Computed values

Formula & Symmetry & Functional & Result \\
\hline
Sr2AuGe2Si & Fmmm & r²SCAN & average interband contribution to Im(ε) in the 800–2500 nm range 19 \\
Zr5Pt & Cm & r²SCAN & width of the hyperbolic frequency range 0.00 eV; average interband contribution to Im(ε) in the 800–2500 nm range 53 \\
SrTeS2 & C2/c, no. 15 & r²SCAN+rVV10 & formation energy -1.20 eV atom⁻¹ \\
La11Mn4Ge6 & C2/m & r²SCAN & formation energy -0.62 eV atom⁻¹ \\
Zr$_{4}$SiC$_{2}$ & No. 63 & r²SCAN & mean atomic volume 16.2 Å3/atom \\
CePmO2I2 & P4mm & r²SCAN+rVV10 & mean atomic volume 25.3 Å3/atom \\
Ba$_{2}$RhO$_{4}$ & No. 139 & r²SCAN & unscreened Drude ħω_p 2.60 eV; minimum principal-axis bare plasma energy ħω_p,min 0.26 eV; first (lowest) plasmon energy 1.15 eV; width Δ(ħω) of the transparency band above the plasmon 0.15 eV; absorptance averaged over the solar spectrum in the opaque limit 73 %; T$_{vis}$ of a 10 nm film 73 % \\
PuP2IO8 & C2/m & r²SCAN shifted to the HSE06 gap & principal refractive index at 589 nm (axis inclined 9° to c) 1.43; real part of the refractive index at 589 nm with the electric field 6° off the b axis 1.80; refractive index at 589 nm nearly parallel to a* 2.32 \\
CoAlGe & No. 62 & r²SCAN & C$_{11}$ 284 GPa; C$_{12}$ 72.2 GPa; C$_{13}$ 108 GPa; C$_{22}$ 204 GPa; C$_{23}$ 82.7 GPa; C$_{33}$ 226 GPa \\
KAgBaCl4 & P21/m & r²SCAN+rVV10 shifted to the HSE06 gap & refractive index along the b axis at 589 nm 1.73; principal refractive index at 589 nm (axis inclined 43° to c) 1.76; index of refraction at 589 nm along a principal axis tilted 24° from a 1.78 \\
Y$_{3}$Ni$_{2}$PtIn$_{3}$ & No. 189 & r²SCAN & Re ε$_{r}$ at 633 nm wavelength 3.9; ε$_{2}$ at 633 nm 17 \\
Sc$_{2}$Pd$_{3}$Cu & No. 164 & r²SCAN & average net Bader charge per Sc atom 1.63 e; average net Bader charge per Pd atom -1.07 e; average net Bader charge per Cu atom -0.06 e \\
Ti$_{5}$Mo$_{3}$ & No. 25 & r²SCAN & Re ε$_{r}$ at 633 nm wavelength -1.0; ε$_{2}$ at 633 nm 25 \\
Na6O(AsO4)I & F-43m & r²SCAN & avg. Bader vol. (Na) 9.4 Å^3; avg. Bader vol. (As) 8.1 Å^3; avg. Bader vol. (O) 20.3 Å^3; avg. Bader vol. (I) 54.7 Å^3 \\
Ba$_{2}$CuAl$_{4}$Si$_{3}$ & No. 115 & r²SCAN & average net Bader charge per Ba atom 1.16 e; average net Bader charge per Cu atom -1.13 e; average net Bader charge per Al atom 1.29 e; average net Bader charge per Si atom -2.13 e \\
Y$_{8}$Ge$_{3}$Te$_{4}$S & No. 166 & r²SCAN+rVV10 & 450 nm reflectance 33 %; 550 nm reflectance 33 %; 633 nm reflectance 37 %; 650 nm reflectance 37 % \\
YPtGa$_{2}$ & No. 63 & r²SCAN & 450 nm reflectance 47 %; 550 nm reflectance 53 %; 633 nm reflectance 54 %; 650 nm reflectance 54 % \\
pyrochlore Cd$_{2}$Re$_{2}$O$_{7}$ & - & r²SCAN & average net Bader charge per Cd atom 1.34 e; average net Bader charge per Re atom 2.65 e; average net Bader charge per O atom -1.14 e \\
CaV$_{2}$O$_{6}$ & No. 162 & r²SCAN & average net Bader charge per Ca atom 1.68 e; average net Bader charge per V atom 2.38 e; average net Bader charge per O atom -1.07 e \\
C44H28 & P-1 & r²SCAN+rVV10 & avg. Bader vol. (C) 10.8 Å^3; avg. Bader vol. (H) 6.7 Å^3 \\
CuMgZnF$_{6}$ & No. 102 & r²SCAN+U & convex hull distance ΔE$_{hull}$ 15 meV atom⁻¹; ρ$_{calc}$ 4.42 g cm⁻³ \\
L12 MnNi$_{3}$ & No. 221 & r²SCAN & K$_{0}$ 190 GPa \\
Ni-lizardite (Ni$_{3}$Si$_{2}$O$_{5}$(OH)$_{4}$) & - & r²SCAN+U+rVV10 & effective mass of electrons 0.48 m₀ \\
Li$_{5}$NpSe$_{5}$ & No. 12 & r²SCAN shifted to the HSE06 gap & long-wavelength refractive index 2.81; ε$_{inf}$ 7.91; refractive index n (λ = 589 nm) 2.65; optical birefringence (λ → ∞) 0.299; birefringence at 589 nm 0.071; direct absorption edge (α = 1 μm⁻¹) 0.98 eV \\